DFT results

Within LAK, Cu2 Ni1 Zn1 (space group P4/mmm, no. 123) is found to have an electronic DOS in a window of about ±0.2 eV centered on the Fermi energy of 0.266 states/eV per atom.

Within HISS, LaCu2Ge2 (space group I4/mmm) is found to have an electronic DOS in a window of about ±0.2 eV centered on the Fermi energy of 0.206 states/eV per atom.

Within PBEsol+SOC, Mg3 Ni2 Rh1 (space group P4/mmm, no. 123) is found to have an electronic DOS in a window of about ±0.2 eV centered on the Fermi energy of 0.387 states/eV per atom.

Within HSEsol+SOC, Cu1 Ga1 Mg1 (space group P-62m, no. 189) is found to have an electronic DOS in a window of about ±0.2 eV centered on the Fermi energy of 0.252 states/eV per atom.

Within DFT (PBEsol), TiRhCo4 (space group F-43m) is found to have an electronic DOS in a window of about ±0.2 eV centered on the Fermi energy of 1.266 states/eV per atom, a spin polarization P close to the Fermi level of -63.93 %, a shear modulus (VRH average) of 97.71 GPa, an E_VRH of 256.4 GPa, a C11 of 344.9 GPa and a C12 of 168.6 GPa.

Co2 P2 Zr1 (space group P-3m1, no. 164) was studied in vdW-DF3-opt2, where its electronic DOS in a window of about ±0.2 eV centered on the Fermi energy equals 0.836 states/eV per atom.

Ga2 N1 (space group P63mc, no. 186) was studied in hybrid DFT (HSE06), where its electronic DOS in a window of about ±0.2 eV centered on the Fermi energy equals 0.124 states/eV per atom.

InGa2BSb4 (space group Pm) (+2% biaxial strain in the (001) plane) was studied in WC (remark: doubtful: the average over energy may be far from the value at the Fermi level itself, and can even change the other way), where its electronic DOS in a window of about ±0.2 eV centered on the Fermi energy equals 0.057 states/eV per atom.

N4 Ti4 Zr1 (space group I4/m, no. 87) ((001) in-plane biaxial strain of -1.5%) was studied in r²SCAN-L, where its electronic DOS in a window of about ±0.2 eV centered on the Fermi energy equals 0.507 states/eV per atom.

Within AM05, Mo3WN4 (space group P-6m2) (-0.8% uniaxial strain along [11-20]) is found to have an electronic DOS in a window of about ±0.2 eV centered on the Fermi energy of 0.512 states/eV per atom.

Within DFT (LDA), Ce1 H1 Te1 (space group P63/mmc, no. 194) is found to have an electronic DOS in a window of about ±0.2 eV centered on the Fermi energy of 2.648 states/eV per atom, a spin polarization P close to the Fermi level of 90.54 % and a max. atomic spin moment ms of 0.894 Bohr magnetons.

Ag1 Ni1 P1 (space group I4/mmm, no. 139) was studied in hybrid DFT (HSE06), where its electronic DOS in a window of about ±0.2 eV centered on the Fermi energy equals 0.362 states/eV per atom.

Within DFT (PBEsol), AlB2-type titanium diboride (space group P6/mmm, no. 191) ((10-10) in-plane biaxial strain of +1.2%) is found to have an electronic DOS in a window of about ±0.2 eV centered on the Fermi energy of 0.134 states/eV per atom, an energy relative to the unstrained structure of 4.859 meV per atom and an average in-plane stress (σxx + σyy)/2 (tensile > 0) of 7.555 GPa.

Within MS1, B20 PdAl ((001) in-plane biaxial strain of +2%) is found to have an electronic DOS in a window of about ±0.2 eV centered on the Fermi energy of 0.255 states/eV per atom, an energy relative to the unstrained structure of 9.666 meV per atom and an average in-plane stress (σxx + σyy)/2 (tensile > 0) of 5.351 GPa.

Within r²SCAN-L, CrCo3 (space group Pm-3m) is found to have an electronic DOS in a window of about ±0.2 eV centered on the Fermi energy of 1.511 states/eV per atom and a ⟨vF⟩ of 2.014 10⁵ m/s.

Pd2 Sc3 Zn1 (space group P4/mmm, no. 123) was studied in r²SCAN+rVV10 (remark: doubtful: the average over energy may be far from the value at the Fermi level itself, and can even change the other way), where its electronic DOS in a window of about ±0.2 eV centered on the Fermi energy equals 0.545 states/eV per atom.

Ag1 Bi2 Cu1 In2 (space group F222, no. 22) was studied in optB88-vdW, where its electronic DOS in a window of about ±0.2 eV centered on the Fermi energy equals 0.418 states/eV per atom.

Zr2SSeTe2 (space group P3m1) (+1% uniaxial strain along [11-20]) was studied in DFT (LDA), where its electronic DOS in a window of about ±0.2 eV centered on the Fermi energy equals 0.222 states/eV per atom.

Within AM05, Hf4C2AsSe (space group P-6m2) is found to have an electronic DOS in a window of about ±0.2 eV centered on the Fermi energy of 0.325 states/eV per atom.

Within DFT (LDA), Ca1 In1 Ni2 Zn2 (space group P-3m1, no. 164) is found to have an electronic DOS in a window of about ±0.2 eV centered on the Fermi energy of 0.423 states/eV per atom, a shear modulus (VRH average) of 39.88 GPa, an E_VRH of 102.8 GPa, a C11 of 185.1 GPa, a C12 of 75.35 GPa and a C13 of 53.28 GPa.

Ga4AlN4As (space group I-4m2) was studied in hybrid DFT (HSE06), where its electronic DOS in a window of about ±0.2 eV centered on the Fermi energy equals 0.053 states/eV per atom.

Sn2 Te6 Ti1 (space group P-31m, no. 162) was studied in MS2 (remark: doubtful), where its electronic DOS in a window of about ±0.2 eV centered on the Fermi energy equals 0.816 states/eV per atom.

Within DFT (LDA), CaCu2Sn (space group R-3m) (on the lattice of CaPd2Sn) is found to have an electronic DOS in a window of about ±0.2 eV centered on the Fermi energy of 0.243 states/eV per atom.

Within DFT (LDA), Al3 Nb1 Ni2 (space group P4/mmm, no. 123) is found to have an electronic DOS in a window of about ±0.2 eV centered on the Fermi energy of 0.404 states/eV per atom.